At the HSE06 level, interstitial H near the interface of SiO2 on relaxed Si0.25Ge0.75(001) (depth of 1.2 Å in amorphous SiO2 from interface 2, 1 Ge neighbor(s) in charge state +1, 1 Si neighbor(s) in charge state -1) (remark: one site in one model; a metastable level; its rebonding leaves an atom further out short of a bond; its depth differs with its charge; this method missed its lab check; includes rebonding) shows a defect transition level above the valence band of Si0.25Ge0.75 for charge 0 → -1, without lattice relaxation after the transition of 0.70 eV, a Franck-Condon relaxation energy in charge state -1 after the vertical transition from 0 of 0.61 eV and a mass-weighted distortion ΔQ (0/-1) of 11.3 amu^½ Å.
According to HSE06, Pd on Sb's site in orthorhombic Sb2Se3 (Pnma) (on the 4c site with 5 Se neighbours at a mean 2.84 Å) has a highest stable charge state of 1 e and a lowest thermodynamically stable charge state of -3 e.
According to rev-vdW-DF2, free-standing 2H-WS2 monolayer with As at the W site (remark: such values missed their lab check) has a (−1/−2) CTL above the VBM of 2.38 eV, a (−1/−2) CTL below the CBM of -0.51 eV and a (-1/-2) charge transition level relative to the vacuum level of -3.55 eV.
At the r2SCAN+rVV10 level, Ge(111) terminated with 1 ML H (one per top Ge atom) and carrying an extra 4.8 H/nm² (periodic surface cell, 1.25 nm² in area) (remark: a rebuilt layer, which a real surface needn't reach; this method missed its lab check on level shifts) shows a vacuum potential energy step change from the unmodified surface, relative to the deep-slab potential of 0.04 eV.
According to rev-vdW-DF2//r2SCAN+rVV10, the removal of one surface atom as Ti(g) on rearranged form of bare C54-TiSi2(001), after adsorbing 0.6 F per nm² (1.57 nm² cell) (remark: not checked against measurements; a rebuilt layer, which a real surface needn't reach; an upper bound) has an energy required for removal at the least strongly held site found, any ligands being taken from the surface of 7.19 eV.
According to PBEsol, the band of the torsion of OH bonded to Si (mixed with the Si-O stretch of OH bonded to Hf and Si; one mode per cell) at the reacting site after the step O-HfCl2(OH)* + H2O → O-HfCl(OH)2* + HCl (earlier: HfCl4 binds at O-H and loses Cl as HCl, then H2O replaces the grafted group's Cl with OH, releasing HCl) on α-cristobalite SiO2(101) with 4.9 single silanols per nm² (1.6 nm² cell) (remark: such values missed their lab check in r2SCAN+rVV10; the product may have lower forms) has a harmonic vibrational wavenumber ν̃ of 885 cm-1.
At the r2SCAN level, a Zn atom (bonded to 5 O; 2.66 Å from the defect) at an O vacancy holding one H (charge +1; as H on metal; the missing O was bonded to 1 Ga and 3 Zn; nearest metals Zn at 1.6 Å, Ga at 2.3 Å, Zn at 2.5 Å, Ga at 3.0 Å and Zn at 3.2 Å) in amorphous In-Ga-Zn oxide (In:Ga:Zn = 1:3:6) (remark: not checked against measurements; a learned potential made the glass; without the cell's charged background, about 0.2 eV higher per unit of positive charge; with the core hole its sign may differ) shows an initial-state Zn 1s core-level binding energy shift relative to the Zn average in the defect-free film of 0.22 eV and an initial-state Zn 1s core-level binding energy shift relative to the same atom in the defect-free structure of 0.05 eV.
According to r2SCAN on r2SCAN+rVV10 geometries, the reaction In-O + NH3 → In-NH2 + H-O of one molecule with one In-O bond in amorphous In2O3 (at one 2.16 Å bond picked as typical, with the attacked In bonded to 6 O, and the leaving O to 4 In at angles of 100°, 110° and 127° to the bond) (remark: the same calculation in r2SCAN+rVV10 missed its lab check on reaction energies; a learned potential made the glass; other bonds change too; the search is unsure in glasses with a metal) has a ΔE_r with respect to the isolated gas molecule and the empty glass host (exothermic if < 0) of 2.22 eV.
According to HSE06, hydrogen interstitial (H_i) in a-In-Sn-Zn-O with In:Sn:Zn = 4:1:1 (per-site values, averaged) (remark: a learned potential made the glass; not checked against measurements) has a lowest one-hop O–O proton transfer barrier, q = +1 of 0.58 eV.
According to r2SCAN, carbon substituting for oxygen (C_{O}) in rock-salt MgO (total spin moment of 2 μB in the 0 charge state and 1 μB in the -1 charge state) (remark: from an extrapolated curve; such barriers missed their lab check, and real ones can be far lower) has a ΔE_b for electron capture, q = 0 (classical, from potential energy curves along the configuration coordinate) of 0.47 eV and a height of the crossing point above the initial-state minimum in the configuration coordinate diagram, hole capture at q = -1 of 0.82 eV.
At the HSE06 level, magnesium substituting for germanium (Mg_{Ge}) in α-quartz GeO2 (P3_121) (total spin moment of 1 μB in the +1 charge state and 0 μB in the 0 charge state) (remark: it has rearranged away from the named sites; the same atoms are lower as another defect; the carrier moves to other atoms on the way, and a lower barrier may exist; such barriers missed their lab check, and real ones can be far lower) shows a height of the crossing point above the initial-state minimum in the configuration coordinate diagram, hole capture at q = 0 of 0.13 eV and a Marcus barrier for hole capture in charge state 0 of 0.02 eV.
According to r2SCAN, the (111) surface of ZnSe (F-43m) (19.6 Å slab, with a stepped cut in a cell of 8.02 × 8.02 Å at 60°, on one of the slab's two faces, for the outermost Zn atom) (remark: may depend on the slab's thickness) has a Bader partial charge Q_B (min. of 2 distinct values) of 0.76 e, a QTAIM charge (higher of the 2 different values it takes) of 0.82 e, a distance from zinc to the closest selenium atom (lesser of 2 distinct values) of 2.349 angstrom and a d_min(Zn–Se), higher of 2 distinct values of 2.391 angstrom.
At the HSE06 level, interstitial Si near the interface of Si4O5N2 on Si(001) (interface 1, 1.6 Å deep in Si, 5 bonded Si neighbours when charged +2, 4 when charged -1) (remark: one site in one model; the defect moves or rebonds away from this site; its depth differs with its charge; this method missed its lab check) shows an effective correlation energy U for defect charge q = +1 of 0.30 eV.
According to LAK on r2SCAN geometries, an O atom (bonded to 1 Ga and 2 Zn; 3.47 Å from the defect) at interstitial H (charge -1; as a hydroxyl; nearest metals Zn at 2.4 Å, Ga at 2.4 Å, In at 2.7 Å, Zn at 2.8 Å and Zn at 2.8 Å) in amorphous oxide with a metal composition of In:Ga:Zn = 1:3:2 (remark: such values missed their lab check; a learned potential made the glass; metals trap two of the electrons, and in HSE06 such forms are almost never as stable as charge +1) has a ¹⁷O quadrupolar coupling constant C_Q of -2.72 MHz.
According to HSE06-D3(BJ)//r2SCAN+rVV10, the etch step (*N)2(*NH)SiCl + H2O(g) → (*N)2SiCl(OH)···*NH2 (H2O adding across the Si-N back bond (to *NH)) on β-Si3N4(0001) with 6.0 Cl and 6.0 NH per nm² (1.50 nm² cell) (remark: not checked against measurements) has an adsorption energy of the pre-reaction complex (negative if exothermic) of -0.16 eV and an energy of reaction from isolated reactants to product at the most favorable site sampled of 1.53 eV.
At the HSE06 level, antimony substituting for carbon (Sb_{C}) in orthorhombic Si2CN4 (Aea2) (remark: a charge may not be stable; the carriers may be the host's own; the host's gap may be too narrow; this method missed its lab check) shows a (−1/−2) CTL above the VBM of 4.97 eV, a (−1/−2) CTL below the CBM of 0.81 eV, a (−2/−3) CTL above the VBM of 4.98 eV and a (−2/−3) CTL below the CBM of 0.80 eV.
According to r2SCAN, an O atom (neighbours Ga at 1.83 Å (which has 4 O), Zn at 1.93 Å (4 O), Zn at 1.98 Å (5 O); 3.64 Å from the defect) at an O vacancy with one H 4.0 Å away (charge -1; as H on metal; the missing O was bonded to 1 In, 1 Ga and 1 Zn; the metals nearest to the vacant site are Ga at 1.4 Å, In at 1.7 Å, Zn at 2.2 Å, Zn at 3.3 Å and In at 3.5 Å) in amorphous InGaZnO4 (a-InGaZnO4) (remark: not checked against measurements; a learned potential made the glass; metals trap two of the electrons, and in HSE06 such forms are almost never as stable as charge +1; without the cell's charged background, about 0.2 eV higher per unit of positive charge; with the core hole its sign may differ) has an initial-state O 1s core-level binding energy shift relative to the O average in the defect-free film of -0.38 eV and an initial-state O 1s core-level binding energy shift relative to the same atom in the defect-free structure of -0.63 eV.
At the HISS level, the hydrogen interstitial (H_{i}) in cubic Y2O3 (M_tot = 1 μ_B at q = 0, M_tot = 0 μ_B at q = -1, metastable state at q = 0) (remark: one charge is never the lowest (negative U); such values missed their lab check) shows an E_em^vert (e⁻ capture, initial q = 0) of 2.43 eV and a vertical photoionization energy for electron emission from charge state -1 of 5.60 eV.
At the ωB97M-V//r2SCAN+rVV10 level, the ligand transfer F* + AlCl(CH3)2 → Cl* + AlF(CH3)2, which hands Cl to a top Zr atom (originally bonded to 5 F and 3 O; already with 1 Cl in place of as many F) on fluorinated m-ZrO2(-111) with 18.0 F/nm² (periodic surface cell, 1.33 nm² in area) (remark: r2SCAN+rVV10 missed its lab check on barriers; a lower path may exist; the starting surface has a lower form; the surface is metastable, as it has a lower form) shows an activation energy from the adsorbed state of 0.76 eV, a transition-state energy relative to the separated reactants of -0.73 eV and a reverse barrier height referenced to the adsorbed products of 0.23 eV.
At the PBEsol ΔSCF on HSE06 geometries level, an O atom (bonded to 2 Al at 1.69 to 1.71 Å with an angle of 121°; 3.2 Å from the defect's centre; 2.4 Å into the amorphous Al2O3 from the interface) at a Si dangling bond (backed by two Si and one O) (charge 0; spin moment 1 μB; 0.6 Å into the Si from the interface) in a stack of Al2O3 on (001)-oriented Si (remark: atoms' shifts narrowly missed their lab check; one small model of the interface) shows an initial-state contribution to the O 1s core-level shift relative to the same atom without the defect of 0.04 eV and a final-state (screening) contribution to the O 1s binding energy shift relative to the same atom in the defect-free structure of -0.16 eV.
At the RPBE//rev-vdW-DF2 level, the reaction SiH3CH3* → SiH2CH3* + H* on Ni-terminated δ-Ni2Si(100) (axes b < a < c) precovered with 13.4 Si per nm² (1.05 nm² cell) (remark: the surface itself rearranges) shows an E_a,rev (from separately adsorbed products) of 2.00 eV and an apparent activation barrier, referenced to the gas-phase reactant of 0.87 eV.
At the BEEF-vdW on rev-vdW-DF2 geometries level, an ordered monolayer of the silanetriol C11H27NO3Si (O-H* + R-Si(OH)3 → O-Si(OH)2R* + H2O, R = 11-aminoundecyl) on 4H-SiC(0001), with one OH on each top Si atom (remark: not checked against measurements; on the hexagonally stacked one of this polytype's two terraces; the silanes aren't cross-linked; a small difference, which magnifies errors) shows a reaction energy ΔE_r per molecule inserted into the monolayer (from 3.49 to 4.07 molecules/nm², negative if downhill) of -0.9 eV and a reaction energy ΔE_r per molecule inserted into the monolayer (from 4.07 to 4.88 molecules/nm², negative if downhill) of 3.4 eV.
At the CCSD(T)//ωB97X-D3(BJ) level, the SiH(CH2)(CH3)2 + HCl abstraction channel of the gas-phase Cl + SiH(CH3)3 reaction (remark: the same calculation in ωB97M-V missed its lab check on activation energies; the saddle lies below the separated products) shows a Δ‡H at 298 K (doublet PES, referenced to separated reactants) of -7.2 kJ mol⁻¹.
At the r2SCAN level, substitutional lithium on an tungsten site in a-W2C (mean across local environments, one per site) (remark: a learned potential made the glass) shows a Bader charge on the Li atom of 0.84 e, a Li Bader volume of 2.9 Å³, a Li magnetic moment of 0 μB and a d_NN of Li of 2.12 angstrom.
At the rev-vdW-DF2 on r2SCAN+rVV10 geometries level, the reaction Al-O + H2O → Al-OH + H-O of one molecule with one Al-O bond in amorphous LaAlO3 (at one 1.73 Å bond picked as typical, with the attacked Al bonded to 4 O, and the leaving O to 2 Al and 2 La at angles of 84°, 118° and 131° to the bond) (remark: the same calculation in r2SCAN+rVV10 missed its lab check on reaction energies; a learned potential made the glass; other bonds change too; the search is unsure in glasses with a metal; the attacked bond doesn't fully break) shows a ΔE_r with respect to the isolated gas molecule and the empty glass host (exothermic if < 0) of 1.00 eV.
According to CCSD(T)//ωB97X-D3(BJ), the protonolysis reaction MoO(OH)3Cl(g) + H2O(g) → MoO(OH)4(g) + HCl(g) (remark: the same calculation in ωB97M-V missed its lab check on activation energies; the saddle lies below the separated products; its basis overbinds saddles with such heavy atoms, so the barrier is probably too low) has a Δ‡H at 298 K (singlet PES, referenced to separated reactants) of 8.8 kJ mol⁻¹.
At the DD-PBE0 on HSE06 geometries level, manganese substituting for hafnium (Mn_{Hf}) in ordered Hf0.5Zr0.5O2 (Pc) (polar orthorhombic phase, Hf and Zr in alternate (001) planes, charge +1, spin 2, about C1 symmetry, nucleus: Zr with 7 O at 2.02 to 2.33 Å, 3.28 Å from the atom with the most spin) (remark: hardly checked against measurements for such a metal; a state with opposed spins is lower; the ground state is unsure; the isotropic part lacks core polarization) shows an anisotropic component (A∥ − A_iso)/2 of the ⁹¹Zr hyperfine tensor of -0.43 MHz.
At the r2SCAN on r2SCAN+rVV10 geometries level, a Si atom (bonded to 3 C and Cl) of intact adsorbed SiMe3Cl on hydroxylated m-HfO2(-111) surface with terminal OH, bridging OH and H2O coverages of 2.3, 2.3 and 2.3 nm⁻² (at a coverage of 0.76/nm²) shows a Q_Bader of Si (ground state) of 2.79 e, a Si Bader charge (core-hole state, incl. hole charge) of 1.88 e and an adsorbate Bader electron gain in the core-hole state (overstates charge transfer) of 0.09.
At the optB88-vdW//rev-vdW-DF2 level, the reaction Sc(Me-amd)3* → Sc(Me-amd)2* + Me-amd* on Sc/Si-terminated ScSi(010) (axes c < a < b) (Me-amd: N,N'-dimethylacetamidinate) (remark: the same calculation in rev-vdW-DF2 missed its lab check; DFT didn't follow the whole path) shows an activation barrier relative to the adsorbed reactant of 0.85 eV and an apparent activation barrier, referenced to the gas-phase reactant of -3.46 eV.
According to HISS, hydrogen interstitial (H_i) in a-In-Ga-Zn-O with In:Ga:Zn = 1:1:4 (E_F at CBM, ½H2 as reference state, 156-atom structure no. 1) (remark: a learned potential made the glass; not checked against measurements) has an energy of formation at the most favourable site (charge -1, only the hydride included at -1) of 0.39 eV and a minimum formation energy across sites in the -1 charge state (O–H configuration with two electrons trapped nearby) of -0.14 eV.
According to ωB97M-V/SMD//B3LYP-D4 with no outer waters, the [Ge(C2O4)3]²⁻ dianion in the aqueous phase (octahedral, singlet, ligand bound by 6 carboxyl O; ligand, in any protonation state: oxalate) has a partial charge on Ge from IAO population analysis of 1.73 e and a mean intrinsic atomic orbital charge per oxalate ligand of -1.24 e.
At the binary-encounter-Bethe (BEB) theory on G0W0 levels//ωB97X-D3(BJ) level, gaseous Mo(O)H2 (name: dihydridooxomolybdenum) (remark: not checked against measurements) shows a σ_max (total electron-impact ionization) of 7.57 Å² and an electron energy at the peak of the ionisation cross section of 76 eV.